1. gas-phase addition reaction of MoO2F2 with H2 giving MoH(O)(OH)F2: ωB97X-D3(BJ) d(H–H) of the cleaved bond in the product 2.49 Å, MBO(H···H) in the product, broken bond 0.00, r_Mo–H (new bond, product geometry) 1.68 Å, BO_Mayer(Mo–H) of the new bond in the product 0.93, r_H–O (new bond, product geometry) 0.96 Å, BO_Mayer(H–O) of the new bond in the product 0.95
2. the gas-phase oxidative addition Ir(CH2CHCH2)(CO)2 + H2 → IrH2(CH2CHCH2)(CO)2: ωB97X-D3(BJ) d(H–H) of the cleaved bond in the product 2.05 Å, MBO(H···H) in the product, broken bond 0.05, Ir-H distance (shorter new bond in the product) 1.60 Å, Ir-H Mayer bond order (shorter new bond in the product) 0.82, Ir-H distance (longer new bond in the product) 1.62 Å, Ir-H Mayer bond order (longer new bond in the product) 0.80
3. gas-phase oxidative addition of H2 to Ir(acac) to form IrH2(acac), acac: acetylacetonate: ωB97X-D3(BJ) d(H–H) of the cleaved bond in the product 1.58 Å, MBO(H···H) in the product, broken bond 0.08, r_Ir–H (new bond, product geometry) 1.56 Å, BO_Mayer(Ir–H) of the new bond in the product 0.90, q_Hirshfeld(Ir) in the product 0.14 e
4. the reactant complex of the gas-phase silylation AlH(CH3)2 + SiH2Cl2 → Al(SiHCl2)(CH3)2 + H2, singlet: ωB97X-D3(BJ) internuclear distance R(H–H) of the bond created by the reaction 2.34 Å, H–H Mayer bond order (bond formed in the reaction) 0.00
5. gas-phase reaction of RuCl2(CO)2 with H2 giving the oxidative-addition product RuH2Cl2(CO)2: ωB97X-D3(BJ) (remark: a species has a lower, rearranged form) d(H–H) of the cleaved bond in the product 1.36 Å, MBO(H···H) in the product, broken bond 0.12, r_Ru–H (new bond, product geometry) 1.54 Å, BO_Mayer(Ru–H) of the new bond in the product 0.84, q_Hirshfeld(Ru) in the product 0.35 e
6. intermediate of the gas-phase oxidative addition NbCp(CO)3 + H2 → NbH2Cp(CO)3, in the singlet state, with the new bonds and those yet to be cleaved: ωB97X-D3(BJ) d(H–H) of the breaking bond 0.84 Å, Mayer bond order of the H-H bond cleaved in the reaction 0.66, r(Nb–H) for the bond made in the reaction 1.94 Å, Mayer bond order for the niobium–hydrogen bond established in the course of the reaction 0.26
7. gas-phase reaction of RhCl(CO)2 with H2 giving the oxidative-addition product RhH2Cl(CO)2: ωB97X-D3(BJ) (remark: a species has a lower, rearranged form) d(H–H) of the cleaved bond in the product 1.48 Å, MBO(H···H) in the product, broken bond 0.12, r_Rh–H (new bond, product geometry) 1.54 Å, BO_Mayer(Rh–H) of the new bond in the product 0.85, q_Hirshfeld(Rh) in the product 0.22 e
8. the transition state of the gas-phase protolysis SiH3N(CH3)2 + HCOOH → SiH2(N(CH3)2)(OCHO) + H2, singlet path: ωB97X-D3(BJ) forming H-H bond distance 0.94 Å, Mayer bond order of the nascent H–H bond 0.52
9. the transition state of the gas-phase protolysis SiHCl3 + HI → SiCl3I + H2, singlet path: ωB97X-D3(BJ) forming H-H bond distance 0.93 Å, Mayer bond order of the nascent H–H bond 0.41
10. the gas-phase oxidative addition IrCl3 + H2 → IrH2Cl3: ωB97X-D3(BJ) (remark: a species has a lower, rearranged form) d(H–H) of the cleaved bond in the product 1.73 Å, MBO(H···H) in the product, broken bond 0.06, r_Ir–H (new bond, product geometry) 1.53 Å, BO_Mayer(Ir–H) of the new bond in the product 0.88, q_Hirshfeld(Ir) in the product 0.30 e
11. transition state for the gas-phase protolysis reaction SiHCl3 + HCOOH → SiCl3OCHO + H2, singlet reaction channel: ωB97X-D3(BJ) forming H-H bond distance 1.05 Å, Mayer bond order of the nascent H–H bond 0.37
12. transition state for the gas-phase protolysis reaction SiH2I2 + HCl → SiHClI2 + H2, singlet reaction channel: ωB97X-D3(BJ) forming H-H bond distance 0.92 Å, Mayer bond order of the nascent H–H bond 0.44
13. transition state of the gas-phase oxidative addition Ru(cymene) + H2 → RuH2(cymene), triplet path, step 2 of 2; cymene: p-cymene: ωB97X-D3(BJ) d(H–H) of the breaking bond 1.28 Å, Mayer bond order of the H-H bond cleaved in the reaction 0.24, r(Ru–H) for the bond made in the reaction 1.62 Å
14. the transition state of the gas-phase silylation AlH(CH3)2 + SiHCl3 → Al(SiCl3)(CH3)2 + H2, singlet path: ωB97X-D3(BJ) forming H-H bond distance 1.11 Å, Mayer bond order of the nascent H–H bond 0.31
15. gas-phase reaction HN(CH3)2 + SiH(NH2)3 → H2 + Si(NH2)3(N(CH3)2), second reactant: a molecular model of a hydride on nitride; surface modeled: silicon nitride: ωB97X-D3(BJ) H-H distance (new bond in the first product) 0.76 Å, H-H Mayer bond order (new bond in the first product) 1.00, distance between the newly bonded Si and N atoms in the second product 1.72 Å, Si–N Mayer bond order in the second product (new bond) 1.11, Hirshfeld charge at the Si center of the second product 0.47 e
16. the gas-phase oxidative addition Ru(CH2CHCHCH2)(CO)2 + H2 → RuH2(CH2CHCHCH2)(CO)2: ωB97X-D3(BJ) (remark: a species has a lower, rearranged form) d(H–H) of the cleaved bond in the product 2.11 Å, MBO(H···H) in the product, broken bond 0.00, Ru-H distance (shorter new bond in the product) 1.60 Å, Ru-H Mayer bond order (shorter new bond in the product) 0.83, Ru-H distance (longer new bond in the product) 1.63 Å, Ru-H Mayer bond order (longer new bond in the product) 0.80
17. transition state of the gas-phase protolysis WH2Cp2 + HCOOH → WH(HCOO)Cp2 + H2, singlet reaction channel: ωB97X-D3(BJ) forming H-H bond distance 0.78 Å, Mayer bond order of the nascent H–H bond 0.81
18. gas-phase reaction of MoCl4 with H2 giving the oxidative-addition product MoH2Cl4: ωB97X-D3(BJ) d(H–H) of the cleaved bond in the product 1.54 Å, MBO(H···H) in the product, broken bond 0.03, r_Mo–H (new bond, product geometry) 1.62 Å, BO_Mayer(Mo–H) of the new bond in the product 0.88, q_Hirshfeld(Mo) in the product 0.63 e
19. gas-phase abstraction Mo((CH3)3CN)2(N(CH3)2)2 + H → Mo(CH3C(CH2)(CH3)N)((CH3)3CN)(N(CH3)2)2 + H2: ωB97X-D3(BJ) distance between the two newly bonded H atoms in the second product 0.76 Å, Mayer bond order of the new H-H bond in the second product 1.00
20. transition state of the gas-phase protolysis MoH2Cp2 + N2H4 → MoH(NH2NH)Cp2 + H2, step 1 of the 2-step singlet mechanism: ωB97X-D3(BJ) internuclear distance R(H–H) of the bond created by the reaction 1.47 Å, H–H Mayer bond order (bond formed in the reaction) 0.27
21. the transition state of the gas-phase addition MoO2(acac)2 + H2 → MoH(O)(acac)2(OH), singlet path; acac: acetylacetonate: ωB97X-D3(BJ) H···H distance (breaking bond) 1.00 Å, breaking H···H Mayer bond order 0.41, forming Mo–H bond length 1.88 Å, Mo–H Mayer bond order (forming bond) 0.51, forming H–O bond length 1.28 Å, H–O Mayer bond order (forming bond) 0.35
22. the gas-phase oxidative addition RhH(CO)3 + H2 → RhH3(CO)3: ωB97X-D3(BJ) d(H–H) of the cleaved bond in the product 1.98 Å, MBO(H···H) in the product, broken bond 0.03, r_Rh–H (new bond, product geometry) 1.57 Å, BO_Mayer(Rh–H) of the new bond in the product 0.84, q_Hirshfeld(Rh) in the product 0.18 e
23. transition state of the gas-phase protolysis WH2Cp2 + CH3OH → WH(CH3O)Cp2 + H2, singlet reaction channel: ωB97X-D3(BJ) forming H-H bond distance 0.99 Å, Mayer bond order of the nascent H–H bond 0.56
24. transition state for gas-phase addition of H2 to RuO4 to form RuO2(OH)2, singlet reaction channel: ωB97X-D3(BJ) H···H distance (breaking bond) 0.87 Å, breaking H···H Mayer bond order 0.70, forming H–O bond length 1.59 Å, H–O Mayer bond order (forming bond) 0.18
25. gas-phase reaction of Co(CO)3 with H2 giving the oxidative-addition product CoH2(CO)3: ωB97X-D3(BJ) (remark: a species has a lower, rearranged form; the path may end in a higher isomer of the product) d(H–H) of the cleaved bond in the product 3.03 Å, MBO(H···H) in the product, broken bond 0.10, r_Co–H (new bond, product geometry) 1.52 Å, BO_Mayer(Co–H) of the new bond in the product 0.69, q_Hirshfeld(Co) in the product -0.03 e
26. the gas-phase oxidative addition Ru(CH2CHCH2)2 + H2 → RuH2(CH2CHCH2)2: ωB97X-D3(BJ) d(H–H) of the cleaved bond in the product 1.72 Å, MBO(H···H) in the product, broken bond 0.00, r_Ru–H (new bond, product geometry) 1.54 Å, BO_Mayer(Ru–H) of the new bond in the product 0.88, q_Hirshfeld(Ru) in the product 0.37 e
27. gas-phase reaction CH3C(O)OH + SiH(OSiH3)3 → H2 + Si(OSiH3)3(OC(O)(CH3)), second reactant: a molecular model of a hydride; surface modeled: silica: ωB97X-D3(BJ) H-H distance (new bond in the first product) 0.76 Å, H-H Mayer bond order (new bond in the first product) 1.00, distance between the newly bonded Si and O atoms in the second product 1.68 Å, Si–O Mayer bond order in the second product (new bond) 1.11, q_Hirshfeld(Si) at the reaction site in the second product 0.62 e
28. transition state for the gas-phase protolysis reaction SiH3N(CH3)2 + HCl → SiH2ClN(CH3)2 + H2, singlet reaction channel: ωB97X-D3(BJ) forming H-H bond distance 0.89 Å, Mayer bond order of the nascent H–H bond 0.51
29. transition state of the gas-phase oxidative addition Rh(C2H4)2(acac) + H2 → RhH2(C2H4)2(acac), singlet path; acac: acetylacetonate: ωB97X-D3(BJ) H···H distance (breaking bond) 1.08 Å, breaking H···H Mayer bond order 0.41, Rh-H distance (shorter forming bond) 1.60 Å, Rh-H Mayer bond order (shorter forming bond) 0.56, Rh-H distance (longer forming bond) 1.63 Å, Rh-H Mayer bond order (longer forming bond) 0.51
30. gas-phase reaction HCl + SiH(NH2)3 → H2 + SiCl(NH2)3, second reactant: a molecular model of a hydride on nitride; surface modeled: silicon nitride: ωB97X-D3(BJ) H-H distance (new bond in the first product) 0.76 Å, H-H Mayer bond order (new bond in the first product) 1.00, distance between the newly bonded Si and Cl atoms in the second product 2.07 Å, Si–Cl Mayer bond order in the second product (new bond) 1.10, Hirshfeld charge at the Si center of the second product 0.44 e